HSE06-D3(BJ)//r2SCAN+rVV10 with a ωB97M-V cluster correction gives the reaction O-H* + SiHCl3 → O-SiCl3* + H2 (first ligand exchange) on a-SiO₂ slab with a surface OH concentration of 4.1 per nm² (1.45 nm² cell) (remark: r2SCAN+rVV10 missed its lab check on barriers; one patch of a glass that a learned potential made) an activation energy from the adsorbed state of 1.44 eV, a transition-state energy relative to the separated reactants of 0.68 eV, a reverse activation barrier E_a,r with respect to the adsorbed products of 1.90 eV and an overall barrier E_b (biggest climb from any state to a downstream state, up to and including desorption) of 1.44 eV. r2SCAN+rVV10 gives the reaction Cl* + H* → HCl(g) (recombinative desorption; both atoms leave one Si atom) with both atoms from the first of two neighbouring top atoms that aren't dimerised (SiH-Cl and SiH-H) on otherwise H-covered 2×1 Si(001) under an in-plane strain of −3.0% (2.22 nm² cell) (remark: this method missed its lab check on barriers) an energy barrier of 2.58 eV and an E_b,rev referenced to the adsorbed products of 0.52 eV.